Compound	Symmetry	Case	Theory	Remark	Result
CeNi2As2	P4/nmm	(100) surface, 6.3 Å film	optPBE-vdW	-	DOS near EF (about ±0.2 eV) 2.002 states/eV per atom
tetragonal Pt8Sb	I4/mmm, No. 139	(100) slab, 8.4 Å thick	r2SCAN	-	DOS near EF (about ±0.2 eV) 1.101 states/eV per atom
tetragonal Zn4Ag4Ba	I4/m, No. 87	-	PBEsol	-	DOS near EF (about ±0.2 eV) 0.395 states/eV per atom
Zr3Ir2PdAl3	-	(10-10) film, about 12 Å thick (on the ordered crystal's own axes), with Ti for the outermost Zr	PBEsol	-	DOS near EF (about ±0.2 eV) 0.672 states/eV per atom
tetragonal Ni5Fe	P4/mmm, No. 123	-	PBEsol	-	DOS near EF (about ±0.2 eV) 1.283 states/eV per atom; electron spin polarization in an energy window around EF -70.68 %; Hill-averaged shear modulus GH 104.6 GPa; Young's modulus E in the Hill approximation 270.9 GPa; C11 394.0 GPa; C12 82.12 GPa
orthorhombic PtMo2Nb	Ama2, No. 40	(110) slab, 8.2 Å thick	PBEsol	-	DOS near EF (about ±0.2 eV) 0.967 states/eV per atom
tetragonal Mg2BaSi2	I4/mmm, No. 139	(100) slab, 9.2 Å thick	HSEsol	-	DOS near EF (about ±0.2 eV) 0.202 states/eV per atom
InPt2Sc	-	(110)-cut slab, t ≈ 7 Å, outermost In atoms replaced with Al	PBEsol	doubtful	DOS near EF (about ±0.2 eV) 0.366 states/eV per atom
HoAu2	I4/mmm	(001) surface, 9.0 Å film	PBEsol+SOC	doubtful	DOS near EF (about ±0.2 eV) 1.497 states/eV per atom
orthorhombic AuY	Cmcm, No. 63	(100) slab, 9.2 Å thick	HSE06	-	DOS near EF (about ±0.2 eV) 0.455 states/eV per atom
monoclinic ordered Hf0.5Ti0.5Ge2	C2/m, No. 12	(110) slab, 11.8 Å thick	HSEsol	-	DOS near EF (about ±0.2 eV) 0.454 states/eV per atom
monoclinic WSb2S	C2/m, No. 12	(110) slab, 15.6 Å thick	r2SCAN+SOC	-	DOS near EF (about ±0.2 eV) 0.253 states/eV per atom
cubic GaAu2Mn	Fm-3m, No. 225	(110) slab, 6.7 Å thick	LDA	-	DOS near EF (about ±0.2 eV) 0.489 states/eV per atom; electron spin polarization in an energy window around EF -25.68 %; maximum local spin moment 3.948 μB
monoclinic AlAu2Ca2	C2/c, No. 15	(100) slab, 14.8 Å thick	r2SCAN-L	-	DOS near EF (about ±0.2 eV) 0.521 states/eV per atom
tetragonal AlZnCuNi	P4mm, No. 99	(110) slab, 8.2 Å thick	HSE06	-	DOS near EF (about ±0.2 eV) 0.294 states/eV per atom
hexagonal Sn3Ba	P63/mmc, No. 194	(0001) slab, 8.1 Å thick	PBEsol	doubtful	DOS near EF (about ±0.2 eV) 0.670 states/eV per atom
AgCu4Al3	P3m1	(11-20) surface, 6.8 Å film	BEEF-vdW	-	DOS near EF (about ±0.2 eV) 0.340 states/eV per atom
monoclinic SnZrSe4	C2/m, No. 12	-	HSE06+D3(BJ)	-	DOS near EF (about ±0.2 eV) 0.055 states/eV per atom
tetragonal Zn5Ag2Rh	I4/mmm, No. 139	(100) slab, 9.8 Å thick	PBEsol	-	DOS near EF (about ±0.2 eV) 0.268 states/eV per atom
orthorhombic In2IrSr	Cmcm, No. 63	-	LDA	-	DOS near EF (about ±0.2 eV) 0.507 states/eV per atom
tetragonal CuMgCa	P4/nmm, No. 129	(100) slab, 8.5 Å thick	PBEsol	-	DOS near EF (about ±0.2 eV) 0.584 states/eV per atom
hexagonal GaNiHf	P-62m, No. 189	(10-10) slab, 17.6 Å thick	r2SCAN	-	DOS near EF (about ±0.2 eV) 0.433 states/eV per atom
tetragonal Cu2NiMn	I4/mmm, No. 139	(100) slab, 7.0 Å thick	r2SCAN	-	DOS near EF (about ±0.2 eV) 0.462 states/eV per atom; electron spin polarization in an energy window around EF -38.01 %; maximum local spin moment 4.126 μB
HfAuN	Pmmn	(100) surface, 9.2 Å film	MVS	-	DOS near EF (about ±0.2 eV) 0.198 states/eV per atom